Calculated properties

Cu (Fm-3m), Li substituting for Cu, 1 in 27 / DFT-r2SCAN (remark: doubtful: it includes the strain energy of another functional's geometry) / energy of substitution: -0.05 eV
SnSi2Ge3 (Pmn2_1), Al dopant on a Si site (AlSi) (site 1 of 2), substitution level 1/8 / DFT-PBEsol / energy of substitution: 0.21 eV
zinc blende TaC, N dopant on a C site (NC), substitution level 1/16 / PET-MAD-S 1.6 (machine-learned potential) / energy of substitution: -1.50 eV
C15 SrPt2, Ba dopant on a Sr site (BaSr), substitution level 1/8 / PET-OMat-S (machine-learned potential) / energy of substitution: 0.46 eV
Sn3GeSi2N8 (Pm), B substituting for Si (site 1 of 2), 1 in 4 / DFT (LDA) / energy of substitution: 3.03 eV
ordered ZnSe0.2Te0.8 (R3m), Hg dopant on a Zn site (HgZn) (site 1 of 5), substitution level 1/20 / DFT-PBEsol / energy of substitution: 0.69 eV
ordered GaSe0.5S0.5 (P-6m2), Cd dopant on a Ga site (CdGa) (next to 1 Ga and 3 S), substitution level 1/16 / MACE-MPA-0+D3(BJ) (machine-learned potential) / energy of substitution: 0.77 eV
CoNiSi4 (P4/mmm), Cu dopant on a Ni site (CuNi), substitution level 1/4 / DFT-PBE / energy of substitution: 1.63 eV
TaMoS4 (P-6m2), vanadium dopant on a Mo site, (0001)-oriented, in-plane biaxial strain of +1%, 1 of 4 sites doped / DFT-PBE (remark: doubtful: it includes the strain energy of another functional's geometry) / energy of substitution: 0.05 eV
Zr2W2C3 (R3m), vanadium dopant on a W site (site 1 of 2), substitution level 1/8 / DFT (LDA) (remark: doubtful: it includes the strain energy of another functional's geometry) / energy of substitution: -0.44 eV
rutile GeO2 (P4_2/mnm), In dopant on a Ge site (InGe), substitution level 1/8 / DFT-PBEsol / energy of substitution: 2.81 eV
Hg6Si2O7 (C2/m), Ga dopant on a Si site (GaSi), substitution level 1/4 / DFT (LDA) (remark: doubtful: it includes the strain energy of another functional's geometry) / energy of substitution: 4.31 eV
MnPtNi6 (Fm-3m), Fe dopant on a Mn site (FeMn), substitution level 1/4 / SevenNet-l3i5 (machine-learned potential) / energy of substitution: -0.11 eV
Pb3S2Te (P-3m1), Cl dopant on a Te site (ClTe), substitution level 1/4 / DFT-PBEsol (remark: doubtful: it includes the strain energy of another functional's geometry) / energy of substitution: -0.64 eV
Ir3Te4Se4 (P-1), Br dopant on a Se site (BrSe) (3-fold site), substitution level 1/12 / SevenNet-0 (machine-learned potential) / energy of substitution: 0.20 eV
Cd2MgS3 (P3m1), Cl dopant on a S site (ClS) (next to 1 Cd and 3 Mg), substitution level 1/12 / DFT-PBEsol / energy of substitution: 0.82 eV
NbW3Se8 (Pmm2), Bi dopant on a W site (BiW) (site 3 of 3), substitution level 1/6 / PBE+D3(BJ) / energy of substitution: 4.35 eV
ordered Sn0.5Ge0.5 (Imm2), P dopant on a Ge site (PGe) (site 3 of 5), substitution level 1/15 / MACE-MPA-0 (machine-learned potential) / energy of substitution: 0.11 eV
Mg3ZnS4 (P-6m2), Al substituting for Zn, 1 in 4 / DFT-PBEsol / energy of substitution: 0.26 eV
ordered W0.5Mo0.5O3 (P4mm), Nb dopant on a W site (NbW), substitution level 1/4 / DFT-PBEsol / energy of substitution: 0.00 eV
rhombohedral Sb2Te3 (R-3m), I dopant on a Te site (ITe) (3-fold site), substitution level 1/21 / PET-OMAD-S (machine-learned potential) (remark: doubtful: it includes the strain energy of another functional's geometry) / energy of substitution: -0.35 eV
Cd4S3Se (Pmm2), Al substituting for Cd (next to 4 S), 1 in 16 / PET-OMat-S (machine-learned potential) / energy of substitution: -0.60 eV
InAlN2 (P3m1), C substituting for N (next to 3 Al and 1 In), 1 in 18 / DFT-r2SCAN / energy of substitution: 4.01 eV
TaPtSe4 (P-3m1), P dopant on a Se site (PSe) (next to 3 Pt), substitution level 1/16 / rev-vdW-DF2 / energy of substitution: 0.56 eV